| Crystal | Space group | Case | Theory | Work function φ [eV] |
|---|---|---|---|---|
| ZrIrAs | P-62m | (10-10) surface, 11.4 Å film | PBEsol | 3.7 |
| L12 Pt3In | - | (111) facet, 9.2 Å thick | HSE06 | 4.9 |